amorphous InGaZnO4 of low density (5.53 g/cm³), O atom (neighbours Ga at 1.91 Å (which has 4 O), Zn at 1.98 Å (4 O), Zn at 2.06 Å (4 O), In at 2.27 Å (5 O); 2.33 Å from the defect) at an O vacancy (charge +2; the missing O was bonded to 1 Ga and 2 Zn; nearest metals Zn at 2.2 Å, Ga at 2.3 Å, Zn at 2.5 Å, Zn at 3.1 Å and Ga at 3.7 Å), 1 eV broadening, energy scale calibrated to ZnO's measured peak by r2SCAN with half a core hole (remark: such values missed their lab check; a learned potential made the glass) -> onset of the O K-edge absorption (where the cross-section reaches 0.25 Mb) 532.55 eV, centroid of the O K-edge absorption (over 528 to 548 eV) 538.57 eV, peak energy of the O K-edge absorption (1st of 2 peaks) 534.9 eV, peak energy of the O K-edge absorption (2nd of 2 peaks) 543.4 eV